First-principles data

Within PBEsol, the (010) surface of monoclinic HfO2 (P21/c) (5.2 Å film) is found to have an ionization energy of 3.9 eV. The (11-20) surface of MgZnSe2 (No. 156) (6.1 Å thick film) was studied in HSE06@PBE, where its ionization energy equals 6.6 eV.